{"compound": "tetragonal HfTiCu2Ge2", "space_group": "I4mm", "system": "+3.6% biaxial strain in the (110) plane, other dimensions held", "method": "PBEsol", "DOS within ~0.2 eV of EF [states/eV per atom]": 0.344, "average in-plane normal stress (+ tensile, − compressive) [GPa]": 11.34}
{"compound": "rhombohedral PbCdTe2", "space_group": "R-3m", "method": "PBEsol", "DOS within ~0.2 eV of EF [states/eV per atom]": 0.114}
{"compound": "hexagonal IrCoGe", "space_group": "P6_3/mmc", "system": "at 12 GPa", "method": "optB88-vdW", "DOS within ~0.2 eV of EF [states/eV per atom]": 0.654}
{"compound": "MnPdNiGe", "space_group": "F-43m", "method": "revPBE", "DOS within ~0.2 eV of EF [states/eV per atom]": 0.535, "Fermi velocity averaged over the Fermi surface [10⁵ m/s]": 5.099, "spin polarization ratio near the Fermi energy [%]": -15.53, "max. atomic spin moment ms [μ_B]": 3.789}
{"compound": "tetragonal Hf4CN", "space_group": "I-4m2", "method": "r²SCAN", "DOS within ~0.2 eV of EF [states/eV per atom]": 0.355}
{"compound": "rhombohedral WMoN", "space_group": "R3m", "system": "at 3 GPa", "method": "PBEsol", "DOS within ~0.2 eV of EF [states/eV per atom]": 0.544, "Fermi velocity averaged over the Fermi surface [10⁵ m/s]": 4.084}
{"compound": "rhombohedral Zr2Ti3N5", "space_group": "R-3m", "system": "+4.5% shear strain between [0001] and [1-100]", "method": "PBEsol", "DOS within ~0.2 eV of EF [states/eV per atom]": 0.364}
{"compound": "tetragonal Pd2B", "space_group": "I4/mcm", "system": "on the lattice of Ni2B", "method": "PBE", "DOS within ~0.2 eV of EF [states/eV per atom]": 0.330}
{"compound": "LiAg", "space_group": "Cmcm", "method": "TPSS", "DOS within ~0.2 eV of EF [states/eV per atom]": 0.276, "Fermi velocity averaged over the Fermi surface [10⁵ m/s]": 9.557}
{"compound": "tetragonal NiCu2", "space_group": "I4/mmm", "method": "LDA", "remark": "doubtful", "DOS within ~0.2 eV of EF [states/eV per atom]": 0.604}
{"compound": "B2 CoAl", "space_group": "Pm-3m", "system": "on the lattice of CoFe", "method": "PBE", "DOS within ~0.2 eV of EF [states/eV per atom]": 0.375, "max. atomic spin moment ms [μ_B]": 0.000}
{"compound": "hexagonal HfRhGe", "space_group": "P-62m", "method": "PBEsol", "DOS within ~0.2 eV of EF [states/eV per atom]": 0.664}
{"compound": "trigonal Ge3PbC4", "space_group": "P3m1", "method": "rev-vdW-DF2", "DOS within ~0.2 eV of EF [states/eV per atom]": 0.506}
{"compound": "Ti2Sn", "space_group": "P63/mmc", "system": "at 7.5 GPa", "method": "SCAN", "remark": "doubtful", "DOS within ~0.2 eV of EF [states/eV per atom]": 0.387}
{"compound": "vulcanite CuTe", "space_group": "Pmmn", "method": "r2SCAN+D3(BJ)", "DOS within ~0.2 eV of EF [states/eV per atom]": 0.326, "Fermi velocity averaged over the Fermi surface [10⁵ m/s]": 7.641, "Voigt–Reuss–Hill shear modulus [GPa]": 17.21, "Young's modulus E in the Hill approximation [GPa]": 43.90, "ν_VRH": 0.275}
{"compound": "trigonal Mn3PtAu2Sb3", "space_group": "P3m1", "method": "PBEsol", "DOS within ~0.2 eV of EF [states/eV per atom]": 0.313, "spin polarization ratio near the Fermi energy [%]": 1.46, "max. atomic spin moment ms [μ_B]": 4.095}